{"compound": "baddeleyite-type hafnia", "system": "Cu in an interstitial position paired with Ba substituting for Hf, charge 0, spin 1/2, about C1 symmetry, nucleus: O with 1 Cu at 1.93 Å and 3 Hf at 2.13 to 2.21 Å, 1.93 Å from the atom with the most spin", "method": "hybrid DFT (HSE06)", "¹⁷O HFC principal value Aii (lowest in magnitude) [MHz]": -16.9, "¹⁷O HFC principal value Aii (second largest in magnitude) [MHz]": -17.0, "¹⁷O principal hyperfine coupling constant (largest in magnitude) [MHz]": -69.5, "core contribution to the ¹⁷O Fermi contact term [MHz]": 14.1}
{"compound": "α-aluminum oxide", "system": "Zn substituting for Al paired with Ga substituting for Al, charge +1, spin 1, about C1 symmetry, nucleus: O with 3 Al at 1.89 to 1.96 Å and 1 Zn at 2.07 Å, 2.63 Å from the atom with the most spin", "method": "hybrid DFT (HSE06)", "remark": "HSE06, which gave the structure, may spread the hole too far", "¹⁷O HFC principal value Aii (lowest in magnitude) [MHz]": 6.34, "¹⁷O HFC principal value Aii (second largest in magnitude) [MHz]": 9.02, "¹⁷O principal hyperfine coupling constant (largest in magnitude) [MHz]": -63.5, "core contribution to the ¹⁷O Fermi contact term [MHz]": 20.9}